DFT-HSE06 predicts that NiSbAsO6 (space group P312) has a computed least direct gap of 4.53 eV, a density of 6.12 g/cm³ and an energy above competing phases of 70 meV/atom.

r²SCAN+rVV10 gives B₅AsP₄ (120) (space group No. 82) an ionization potential of 5.70 eV.

DFT-r2SCAN gives Cu₃MoAsSe₃ (space group No. 44) a density of 5.71 g/cm³ and a cohesive energy of 3.78 eV/atom.

DFT-PBEsol gives V₃IrAl₂ (0001) (space group No. 191) a surface energy of 2.37 J/m2.

DFT-r2SCAN predicts that Na₇SrAl₈O₁₅N (space group No. 1) has a computed band gap of 2.87 eV.

DFT-r2SCAN gives BeSiN₂ (100) (space group No. 115) a surface energy of 3.02 J/m2.

r²SCAN+rVV10 gives CsBa₄Sn₄ (space group No. 59) a computed band gap of 0.00 eV.

r²SCAN+rVV10 predicts that Mg₃TeSe₂ (010) (space group No. 9) has a surface energy of 0.54 J/m2.

DFT-r2SCAN predicts that VCu (space group No. 129) has a magnetic moment of 0.00 μB/atom.

r²SCAN+rVV10 gives Na₃HI₂ (space group No. 63) (spin polarization neglected) a volume of 28.2 Å³/atom.

r²SCAN+rVV10 gives Hf5Te2 (space group I4/mmm) a volume of 24.1 Å³/atom.

DFT-r2SCAN predicts that LiCr4N5 (space group R-3m) has a volume of 8.9 Å³/atom.